Calculated properties

- cubic CsAu(110) covered by SiO$_2$(110) [I$\bar{4}$2d]: r²SCAN+rVV10 separation work 1.23 J/m², shortest interfacial contact distance 2.34 Å, interface dipole 3.31 eV